crystal; case; method; remark; transition-state energy relative to the gas-phase reactant [eV]; transition-state destabilization relative to the clean surface, both energies referenced to the gas (positive = less stable) [eV]
decomposition of surface-bound MoF5 to surface-bound MoF4 and F on Mo(110) with 7.1 coadsorbed CH3 per nm²; surface cell area 1.12 nm²; rev-vdW-DF2; "this method missed its lab check on clean surfaces' barriers; the barrier may be too high, as the path starts above the reactants' lowest state"; -2.06; 1.84